First-principles data

Zn16S15Br (I-43m) by r2SCAN meta-GGA → net magnetic moment 0.0 μB per atom
rhombohedral Na7Lu8AgS16 (R-3m) by HSE06 hybrid DFT → net magnetic moment 0.0 μB per atom
trigonal BaAlGeH (P3m1) by DFT (PBEsol) → net magnetic moment 0.0 μB per atom
tetragonal Pa3Al (I4/mmm) by r²SCAN+rVV10 → net magnetic moment 0.0 μB per atom
YCu26 (Fm-3m) by r2SCAN meta-GGA → net magnetic moment 0.0 μB per atom
AlB2-type TiB2 (P6/mmm) by r²SCAN+rVV10 → net magnetic moment 0.0 μB per atom
cubic Zn16PoS15 (I-43m) by r2SCAN meta-GGA → net magnetic moment 0.0 μB per atom
trigonal YGaCl (P-3m1) by r²SCAN+rVV10 → net magnetic moment 0.0 μB per atom